Computed values

N on B's site in BN (F-43m) (net spin 1 μB at charge -1 and 0 μB at charge -2, in a metastable form at charge -1) was studied in HISS + one-dimensional multiphonon theory with HSE06 coupling (remark: such values missed their lab check badly, and real capture can be far faster), where its electron trapping cross-section at 300 K, direct multiphonon mechanism, trap charge -1 before capture equals 2.7e-19 cm².

A substitutional vanadium impurity at the Si site in 3C-carborundum (F-43m) (M_tot = 1 μ_B at q = 0, M_tot = 2 μ_B at q = -1) was studied in HISS + one-dimensional multiphonon theory with HSE06 coupling (remark: other routes probably dominate; depends on where the coupling is taken; such values missed their lab check badly, and real capture can be far faster), where its electron trapping cross-section at 300 K, direct multiphonon mechanism, trap charge 0 before capture equals 7.5e-21 cm².